1. Rb₇KH₂Cl₂Br₄ (Cm): DFT (LDA) (remark: doubtful: it includes the strain energy of another functional's geometry) ΔH_mix relative to K₄HClBr₂ (P2/m) and Rb₄HClBr₂ (P2/m) 2.808 meV atom⁻¹